H-containing In_Si complex near the SiO2/Si(001) interface (model no. 3), 3.4 Å deep in Si, measured from interface 1
functional: HSE06
remark: one site in one model; one charge is only metastable; the passivant doesn't stay bonded at the defect; its rebonding leaves an atom further out short of a bond; its depth differs with its charge; this method missed its lab check
defect level (0/-1) above EV of silicon: 1.78 eV
defect level (0/-2) above EV of silicon: 1.44 eV

missing Si atom close to the Si2N2O/Si(001) heterointerface, depth 3.5 Å in Si (interface 1), site coordinated by 4 Si
functional: r2SCAN
remark: one site in one model; a nearby site is lower; a lower state of another sort isn't counted; a broken-symmetry spin state; the same calculation in HSE06 missed its lab check
defect level (0/-1) above EV of silicon: 0.53 eV

Si vacancy near the interface of ZrO2/SiO2 on (001)-oriented Si, on the Si side, 1.7 Å from interface 1 (SiO2 on the top (001) face of Si), site with 4 Si nearest neighbors
functional: r2SCAN
remark: one site in one model; includes a wider rearrangement of the stack; the same calculation in HSE06 missed its lab check
defect level (0/-1) above EV of silicon: 0.38 eV

O vacancy with added 2 H near the interface of La-doped HfO2/SiO2 on Si(001), first SiO2/HfO2 interface (no. 2), 0.2 Å into the amorphous HfO2
functional: HISS
remark: one site in one model; the passivant doesn't stay bonded at the defect; its depth differs with its charge; the same calculation in HSE06 missed its lab check
defect level (+4/+2) above EV of silicon: 0.49 eV

missing Si atom close to the Si3N4/Si(111) heterointerface, depth 7.0 Å in Si (interface 1), site coordinated by 4 Si
functional: r2SCAN
remark: one site in one model; the same calculation in HSE06 missed its lab check
defect level (0/-1) above EV of silicon: 0.57 eV

missing Si atom close to the Si4O5N2/Si(001) heterointerface, 1.0 Å deep in the Si from interface 1, site with 1 O and 3 Si bonds
functional: HISS
remark: one site in one model; one charge is only metastable; a nearby site is lower; a lower state of another sort isn't counted; the same calculation in HSE06 missed its lab check
defect level (0/-1) above EV of silicon: 1.56 eV

O vacancy near an interface of the Hf0.5Zr0.5O2/SiO2/Si(001) stack, 2.7 Å into the amorphous SiO2 from interface 2, the first interface of SiO2 with Hf0.5Zr0.5O2, at a site bonded to 2 Si
functional: TASK
remark: one site in one model; one charge is only metastable; not converged with the cell's size; the same calculation in HSE06 missed its lab check
defect level (+2/0) above EV of silicon: -0.26 eV

missing Si atom close to the Al2O3/Si(001) heterointerface, 0.4 Å into the Si from interface 2, the lower (001) face of Si against Al2O3, at a site bonded to 2 O + 2 Si
functional: TASK
remark: one site in one model; one charge is only metastable; includes a wider rearrangement of the stack; the carrier is trapped on other atoms nearby; its rebonding leaves an atom further out short of a bond; not converged with the cell's size; the same calculation in HSE06 missed its lab check
defect level (+2/+1) above EV of silicon: -0.72 eV
defect level (+1/0) above EV of silicon: -0.65 eV